* CaTaIr2Al (I-4m2): r²SCAN formation energy from the elements -0.7 eV atom⁻¹
* V5PdPt4 (P4/mmm, tetragonal): r²SCAN formation energy from the elements -0.6 eV atom⁻¹